| crystal | space group | system | functional | remark | A_iso(¹⁷⁷Hf) [MHz] | axial hyperfine constant b of hafnium-177 with A∥ = a + 2b [MHz] |
|---|---|---|---|---|---|---|
| hafnium oxide | #29 | C_O, charge +1, spin 1/2, on the O site with 4 Hf at a mean 2.18 Å, about C1 symmetry, nucleus: Hf with 6 O at 2.05 to 2.25 Å and 1 C at 2.36 Å, 2.36 Å from the atom with the most spin | HSE06 | the electron may be partly the host's own; the isotropic part lacks core polarization | 78.2 | 8.07 |